Calculated properties

[PBEsol] ZnInGaTe4 (C2), -3% biaxial strain in the (001) plane: harmonic mean of the directional hole effective masses = 0.159 m0, E_strained − E_unstrained = 14.12 meV atom⁻¹, avg. in-plane stress (+ = tension) = -2.496 GPa
[PBE] ZrTi2TaSi8 (C222): ΔH_f = -0.52 eV atom⁻¹
[PBE] HfC (Fm-3m), on the lattice of TaC: Poisson's ratio from the Hill-averaged bulk and shear moduli = 0.235, polycrystalline longitudinal elastic wave velocity v_l = 6.952 km s⁻¹, polycrystalline transverse sound velocity = 4.092 km s⁻¹, θ_D from elastic constants = 602.9 K; vs lab value: unstrained HfC (Fm-3m): Poisson's ratio 0.166 (ceramic); unstrained HfC (NaCl type, Fm-3m): Debye temperature 461 K (298 K, diffraction, X-ray Debye-Waller factors)
[r2SCAN] CoNi2Si6 (Immm): a = 3.775 Å, b-axis lattice constant = 5.346 Å, lattice parameter c = 11.31 Å, ρ = 5.017 g/cm3, mean nearest-neighbour (NN) spacing = 2.300 Å, distance from nickel to the closest atom in its first coordination shell = 2.316 Å
[SevenNet-l3i5 (machine-learned potential)] Ba3SrTa2O9 (P-3m1), +1% biaxial strain in the (11-20) plane: E_strained − E_unstrained = 1.557 meV atom⁻¹, avg. in-plane stress (+ = tension) = 1.533 GPa
[optB88-vdW] Cu2NiBi (Fm-3m): cell volume per atom = 15.8 Å³/atom
[MACE-MPA-0 (machine-learned potential)] Ta3Nb3Pb2 (Pmm2): cell volume per atom = 19.1 Å³/atom
[PET-OMat-S (machine-learned potential)] AuCu2In3 (P-3m1): ΔH_f = -0.07 eV atom⁻¹
[PBEsol] ordered Mg0.4Zn0.6O (I-4m2): cell volume per atom = 11.9 Å³/atom
[PBE] Ca2PbF6 (P-3m1), -0.5% biaxial strain in the (11-20) plane: a = 4.005 Å, lattice parameter c = 9.787 Å, ρ = 4.878 g/cm3, mean nearest-neighbour (NN) spacing = 2.377 Å, distance from lead to the closest atom in its first coordination shell = 2.517 Å, maximum first-shell Pb–neighbour separation r_max = 2.621 Å
[PBEsol] Na6S5O (P31m), -1.5% biaxial strain in the (0001) plane (remark: doubtful): average electronic part of the relative permittivity = 3.744, long-wavelength refractive index n_∞ averaged over polarisation directions = 1.935
[PBE] ordered W0.5Mo0.5 (Cmmm), -1% biaxial strain in the (010) plane: a = 3.139 Å, b-axis lattice constant = 4.534 Å, lattice parameter c = 4.447 Å, ρ = 14.68 g/cm3, mean nearest-neighbour (NN) spacing = 2.722 Å, distance from tungsten to the closest atom in its first coordination shell = 2.722 Å
[PBE+D3(BJ)] SnAs2P2I2 (R3m): ΔH_f = 0.06 eV atom⁻¹
[PET-MAD-S 1.6 (machine-learned potential)] W4BS (I-4m2): cell volume per atom = 14.1 Å³/atom
[GW (G0W0@PBE)] ordered Sc0.75Ga0.25N (P4/mmm): calculated band gap E_g = 1.20 eV
[LDA] HfSnSSe3 (P3m1) (remark: without LO-TO splitting): maximum zone-center phonon frequency (no LO-TO splitting) = 329 cm⁻¹
[r2SCAN] cubic perovskite rubidium trifluoromanganate: incompressibility = 72 GPa; vs lab value: bulk modulus 67.5 GPa (perovskite, 300 K, adiabatic, ultrasonic pulse)
[vdW-DF-C09] 1T-titanium(IV) selenide, at 1 GPa: electronic DOS in a window of about ±0.2 eV centered on the Fermi energy = 0.287 states/eV per atom, mean carrier speed at the Fermi energy = 4.174 10⁵ m/s
[LDA (VWN)] Sc2In3AlN6 (Cm): calculated band gap E_g = 1.11 eV
[PBEsol] carbon dioxide (P3221), at 4 GPa: ΔH relative to P41212 = 72.01 meV atom⁻¹
[PBE] HfZrSi2O8 (I-4m2): calculated smallest direct gap = 4.995 eV
[PBE] CoPd2Ni (P4/mmm), +3% biaxial strain in the (110) plane: cell volume per atom = 13.8 Å³/atom
[GW (G0W0@PBEsol)] Y2InGaO6 (P-6m2), at 6 GPa: calculated band gap E_g = 3.81 eV
[LDA] ordered Mg0.5Zn0.5O (P4/mmm), +2% uniaxial strain along [100] (remark: doubtful): harmonic mean of the directional hole effective masses = 0.729 m0
[PBE] SnSiGeAs4 (P2), -1% biaxial strain in the (001) plane: maximum first-shell Ge–neighbour separation r_max = 2.525 Å, strain along the (001) plane normal = 0.860 %
[r2SCAN] In4PAs2Sb (P3m1), P3m1 order with 40% unlike pairs: a = 4.352 Å, lattice parameter c = 14.35 Å, ρ = 5.377 g/cm3, mean nearest-neighbour (NN) spacing = 2.641 Å
[PBE] La2AsN (P4/mmm): a = 4.112 Å, lattice parameter c = 5.843 Å, ρ = 6.163 g/cm3, mean nearest-neighbour (NN) spacing = 2.908 Å
[r2SCAN+D3(BJ)] bismuth(I) iodide (F-43m): electronic DOS in a window of about ±0.2 eV centered on the Fermi energy = 1.243 states/eV per atom, mean carrier speed at the Fermi energy = 3.658 10⁵ m/s, total energy with respect to the C2/m structure = 1046 meV atom⁻¹
[r2SCAN] MoV3O8 (C2/m), +0.75% biaxial strain in the (001) plane: magnetic moment per atom = 0.42 μB per atom
[SevenNet-l3i5 (machine-learned potential)] SrAl2TiO6 (P4/mmm): elastic stiffness c11 = 314.1 GPa, elastic stiffness c12 = 182.1 GPa, elastic stiffness c13 = 120.3 GPa, elastic stiffness c33 = 366.4 GPa, elastic stiffness c44 = -268.3 GPa
[SevenNet-l3i5 (machine-learned potential)] ordered Ge0.5Si0.5O2 (C2): cell volume per atom = 16.4 Å³/atom
[PBE] PtCuAl (P3m1): cell volume per atom = 14.3 Å³/atom